Tl2GeCl2F4 [#12] by r2SCAN+rVV10 → per-atom electron population of the occupied Tl(6s) states 1.9, band center ε_6s − E_VBM of occupied Tl states -2.50 eV, per-atom electron population of the occupied Tl(6p) states 0.5, band center ε_6p − E_VBM of occupied Tl states -2.95 eV, per-atom electron population of the occupied Ge(4s) states 0.7, band center ε_4s − E_VBM of occupied Ge states -8.18 eV
BaYPd2Ga2 [#164] by r2SCAN → per-atom electron population of the occupied Ga(4s) states 1.4, occupied Ga 4s band center relative to the Fermi level -6.27 eV, per-atom electron population of the occupied Ga(4p) states 2.4, occupied Ga 4p band center relative to the Fermi level -2.14 eV
Zn2V3O8 [#166] by r2SCAN+U → per-atom electron population of the occupied Zn(3d) states 9.9, band center ε_3d − E_VBM of occupied Zn states -5.44 eV, per-atom electron population of the occupied V(3d) states 2.9, band center ε_3d − E_VBM of occupied V states -3.42 eV, per-atom electron population of the occupied O(2p) states 5.0, band center ε_2p − E_VBM of occupied O states -3.82 eV
CsTl2CeBr6 [#14] by r2SCAN+U → per-atom electron population of the occupied Ce(4f) states 1.2, band center ε_4f − E_VBM of occupied Ce states -0.17 eV, per-atom electron population of the occupied Br(4p) states 5.4, band center ε_4p − E_VBM of occupied Br states -2.24 eV